PET-OMat-S (machine-learned potential) gives RhMo2Ti3 (P4/mmm) (remark: without LO-TO splitting) a highest-frequency Γ mode without LO–TO splitting of 280 cm-1. LDA gives LaIrSn3 (I4mm) a density of states within about 0.2 eV of the Fermi energy of 0.344 states/eV per atom.